Calculated properties

Within r²SCAN+SOC, Au3Mg2Cu2 (I4mm) (remark: doubtful: it includes the strain energy of another functional's geometry) is found to have an excess enthalpy over a mechanical mixture of I4/mmm Au3Mg4 and I4/mmm Au3Cu4 of -25.31 meV per atom.